Calculations on MgZr2Nb [C2/m] with r²SCAN yield a colour CIELAB (L*) of 84, a colour CIELAB (a*) of -1, a colour CIELAB (b*) of 6 and a colour CIELAB (C*) of 6.
Calculations on Sr2PtAuIn4 [Amm2] with r²SCAN yield a colour CIELAB (L*) of 78, a colour CIELAB (a*) of -2, a colour CIELAB (b*) of -3 and a colour CIELAB (C*) of 4.
With r²SCAN, we obtain for Ca₃RhZn₃ [C2/m] a colour CIELAB (L*) of 82, a colour CIELAB (a*) of 0.00, a colour CIELAB (b*) of 3 and a colour CIELAB (C*) of 3.
With r²SCAN, we obtain for Li₂AuSn [F4̄3m] a colour CIELAB (L*) of 67, a colour CIELAB (a*) of 49, a colour CIELAB (b*) of 14 and a colour CIELAB (C*) of 51.
With r²SCAN, we obtain for TaMnFeAl [F4̄3m] a colour CIELAB (L*) of 75, a colour CIELAB (a*) of 4, a colour CIELAB (b*) of 0.00 and a colour CIELAB (C*) of 4.
With r²SCAN, we obtain for Y₅Cu₄Ag [P4/mmm] a colour CIELAB (L*) of 69, a colour CIELAB (a*) of 4, a colour CIELAB (b*) of 6 and a colour CIELAB (C*) of 7.
Calculations on PdZn₈ [I4/mmm] with r²SCAN yield a colour CIELAB (L*) of 90, a colour CIELAB (a*) of -1, a colour CIELAB (b*) of 3 and a colour CIELAB (C*) of 3.
With r2SCAN+rVV10, we obtain for Ca3Mg2Sb4 [C2/m] a colour CIELAB (L*) of 68, a colour CIELAB (a*) of -1, a colour CIELAB (b*) of -6 and a colour CIELAB (C*) of 6.